Calculated properties

r2SCAN+rVV10 on rescaled rev-vdW-DF2 geometries predicts that Br in place of one Si atom 4.2 Å below the Si-terminated TaSi2(10-12) surface (remark: the same calculation in rev-vdW-DF2 missed its lab check on pure metals) has a substitution energy ΔE_sub (Br source: HBr gas minus 0.5 H₂, Si sink: solid Si) of 3.65 eV. BEEF-vdW on rescaled rev-vdW-DF2 geometries gives the (112) slab of tetragonal MoSi₂ with one Ni atom substituted at the Mo site 3.1 Å below its Si-terminated surface (remark: the same calculation in rev-vdW-DF2 missed its lab check on pure metals) a substitutional formation energy referenced to ferromagnetic solid Ni and to solid Mo of 1.35 eV and a ΔE_seg (this site minus the equivalent site at 5.0 Å depth) of -0.52 eV. r2SCAN+rVV10 on rescaled rev-vdW-DF2 geometries gives a single germanium solute atom on a substitutional site 2.1 Å below the (0001) surface of ruthenium (remark: the same calculation in rev-vdW-DF2 missed its lab check on pure metals) a substitution energy of Ge for Ru relative to bulk Ge and bulk Ru of 0.05 eV and a ΔE_seg (this site minus the equivalent site at 4.2 Å depth) of -0.18 eV. r2SCAN+rVV10 on rescaled rev-vdW-DF2 geometries predicts that Zn in place of one Ni atom 1.6 Å below the Ni/Si-terminated NiSi(010) surface (axes b < a < c) (remark: the same calculation in rev-vdW-DF2 missed its lab check on pure metals; metastable, as a structure with a displaced host atom lies lower) has a substitution energy of Zn for Ni relative to solid Zn and ferromagnetic bulk Ni of 1.88 eV and a ΔE_seg (this site minus the equivalent site at 5.0 Å depth) of -0.25 eV. rev-vdW-DF2 gives a substitutional Cl atom in the topmost atomic layer of the stepped Rh(211) surface (relaxed Cl position: off-site) (remark: this method missed its lab check on pure metals) a substitution energy ΔE_sub (Cl source: HCl gas minus 0.5 H₂, Rh sink: solid Rh) of -1.18 eV and a ΔE_seg (this site minus the equivalent site at 4.5 Å depth) of -4.62 eV. BEEF-vdW on rescaled rev-vdW-DF2 geometries predicts that P in place of one Mo atom 2.3 Å below the stepped Mo(321) surface (remark: the same calculation in rev-vdW-DF2 missed its lab check on pure metals) has an E_form(P_Mo) with respect to PH₃(g) − 3/2 H₂(g) and solid Mo of -0.02 eV and a ΔE_seg (this site minus the equivalent site at 4.0 Å depth) of -0.08 eV. BEEF-vdW on rescaled rev-vdW-DF2 geometries predicts that a single Mo-for-Si substitution in the terminating Si plane of CoSi₂(111) (off-site relaxation of Mo) (remark: the same calculation in rev-vdW-DF2 missed its lab check on pure metals; the thin clean slab is slightly more stable with its upper planes slid) has a substitution energy of Mo for Si relative to bulk Mo and bulk Si of 0.69 eV and a ΔE_seg (this site minus the equivalent site at 6.1 Å depth) of 0.12 eV. rev-vdW-DF2 predicts that substitutional Ti at the Ir site 4.4 Å below the Al/Ir-terminated IrAl(110) surface (remark: this method missed its lab check on pure metals) has a substitution energy of Ti for Ir relative to bulk Ti and bulk Ir of 1.54 eV.